Calculated properties

## cubic Na₂Pb₂O₃ in I2₁3
r2SCAN meta-GGA results
E_f: -1.4 eV per atom

## monoclinic TlLaF₆ in C2
r2SCAN meta-GGA results
density ρ: 7.30 g cm⁻³
energy above the lowest-energy combination of other phases: 31 meV/atom
energy of cohesion: 4.64 eV per atom